Simulation summary

Within r²SCAN, S on an Al site at the metastable structure of the coincident-site interface of Al<sub>3</sub>Sc(111) with wurtzite AlN(000-1) (N termination) (solute occupying an Al site 1.7 Å from the interface plane, one per 1.16 nm², surface cells matched 4:13, rotated by 13.9°, AlN strained 3.2% and 3.2%) (remark: not checked against measurements; an idealized interface, with no sites tried inside the AlN; the clean interface may be only metastable; the solute relaxes over 1 Å off that site) is found to have a segregation energy relative to a substitutional site in bulk Al<sub>3</sub>Sc (negative = favorable segregation) of -1.96 eV.